At the r2SCAN level, Gd4Fe3O12 [No. 2] shows a density of 7.27 g/cm³, an energy above competing phases of -15 meV/atom and a cohesive energy of 6.07 eV/atom. According to r2SCAN, Mn11NiP23N [No. 1] has a density of 4.73 g/cm³ and a cohesive energy of 3.78 eV/atom. According to PBEsol, Cu34Ga11Al6 [No. 160] has a density of 8.03 g/cm³ and a states at Fermi level of 0.18 per eV per atom. At the r2SCAN+U level, NiV2O6 [No. 12] shows a density of 3.70 g/cm³. According to r2SCAN+rVV10, Mg2IrGa [No. 216] has a density of 8.35 g/cm³, an energy above competing phases of 152 meV/atom, a cohesive energy of 3.89 eV/atom and a states at Fermi level of 0.38 per eV per atom. According to r2SCAN+U, CeCoO4 [No. 88] has a density of 5.95 g/cm³ and an energy above competing phases of 243 meV/atom. At the r2SCAN level, Ti4CuAu3 [Pmma] shows a density of 10.84 g/cm³, an energy above competing phases of 22 meV/atom, a cohesive energy of 4.49 eV/atom and a states at Fermi level of 0.64 per eV per atom. At the PBEsol level, HfCd [No. 63] shows a density of 11.58 g/cm³, an energy above competing phases of 108 meV/atom and a states at Fermi level of 1.12 per eV per atom. At the r2SCAN level, Rb2Ba2HfNb2O10 [No. 63] shows a density of 6.16 g/cm³ and a cohesive energy of 6.22 eV/atom. According to r2SCAN, LiCuSb [No. 216] has a density of 5.88 g/cm³, a cohesive energy of 3.02 eV/atom and a states at Fermi level of 0.371 per eV per atom. According to r2SCAN, Zn5I2O12 [No. 149] has a density of 6.26 g/cm³, an energy above competing phases of 67 meV/atom and a cohesive energy of 3.25 eV/atom. According to r2SCAN, BeAl2SiC3 [No. 160] has a density of 2.97 g/cm³ and a cohesive energy of 5.65 eV/atom. According to r2SCAN, Ti3Mo2Tc2 [No. 166] has a density of 8.30 g/cm³, an energy above competing phases of -29 meV/atom, a cohesive energy of 5.81 eV/atom and a states at Fermi level of 0.64 per eV per atom. According to r2SCAN+rVV10, ScAgC6Te2 [No. 11] has a density of 4.77 g/cm³, an energy above competing phases of 61 meV/atom, a cohesive energy of 6.18 eV/atom and a states at Fermi level of 0.01 per eV per atom. At the r2SCAN+D4 level, Au4Bi2Sb3 [P63/mmc] shows a density of 11.67 g/cm³, an energy above competing phases of 40 meV/atom and a states at Fermi level of 0.44 per eV per atom. At the r2SCAN level, Ta2NbSb5O16 [P-1] shows a density of 6.75 g/cm³, an energy above competing phases of 6 meV/atom and a cohesive energy of 5.48 eV/atom. At the r2SCAN level, τ4-FeAl3Si2 [No. 60] shows a density of 3.76 g/cm³, an energy above competing phases of 16 meV/atom, a cohesive energy of 4.28 eV/atom and a states at Fermi level of 0.29 per eV per atom. According to r2SCAN, KSn2Ge3 [Cmcm] has a density of 4.91 g/cm³, an energy above competing phases of 33 meV/atom, a cohesive energy of 3.27 eV/atom and a states at Fermi level of 0.19 per eV per atom. According to r2SCAN, Ti2AuO [P63/mmc] has a density of 9.50 g/cm³, an energy above competing phases of 167 meV/atom, a cohesive energy of 5.39 eV/atom and a states at Fermi level of 0.73 per eV per atom. According to r2SCAN, Cu3Mg2In3Si4S16 [P-4] has a density of 3.23 g/cm³, an energy above competing phases of 16 meV/atom and a cohesive energy of 3.99 eV/atom. At the r2SCAN level, Ti5Ge4 [P41212] shows a density of 6.11 g/cm³, an energy above competing phases of -19 meV/atom, a cohesive energy of 5.05 eV/atom and a states at Fermi level of 0.66 per eV per atom. At the r2SCAN level, Y4HfNb2O12 [No. 12] shows a density of 6.16 g/cm³, an energy above competing phases of 20 meV/atom and a cohesive energy of 7.24 eV/atom. At the r2SCAN level, ThCoC2 [No. 38] shows a density of 9.96 g/cm³, an energy above competing phases of -35 meV/atom, a cohesive energy of 6.80 eV/atom and a states at Fermi level of 0.48 per eV per atom. According to r2SCAN, Sr4CrO6 [No. 167] has a density of 5.20 g/cm³ and a cohesive energy of 5.34 eV/atom. At the r2SCAN+rVV10 level, InAl2As3 [No. 31] shows a density of 4.46 g/cm³, an energy above competing phases of 19 meV/atom and a cohesive energy of 3.73 eV/atom. According to r2SCAN, LaCoN [No. 131] has a density of 7.05 g/cm³, an energy above competing phases of 172 meV/atom, a cohesive energy of 5.33 eV/atom and a states at Fermi level of 0.26 per eV per atom. At the r2SCAN+rVV10 level, Ba4W3O12 [No. 166] shows a density of 8.19 g/cm³, an energy above competing phases of 29 meV/atom, a cohesive energy of 6.49 eV/atom and a states at Fermi level of 0.26 per eV per atom. According to r2SCAN, HfGe2O6 [No. 162] has a density of 7.50 g/cm³ and a cohesive energy of 5.93 eV/atom. At the r2SCAN level, Ta2Co3Si [No. 194] shows a density of 12.55 g/cm³, an energy above competing phases of 14 meV/atom, a cohesive energy of 6.19 eV/atom and a states at Fermi level of 0.91 per eV per atom. At the r2SCAN+rVV10 level, BaSe3S4 [No. 143] shows a density of 3.77 g/cm³, an energy above competing phases of 62 meV/atom and a cohesive energy of 3.43 eV/atom. According to r2SCAN, NaWO3F [No. 36] has a density of 5.71 g/cm³ and a cohesive energy of 5.63 eV/atom. According to r2SCAN, Li23Zr12N23 [No. 146] has a density of 4.30 g/cm³ and an energy above competing phases of 32 meV/atom.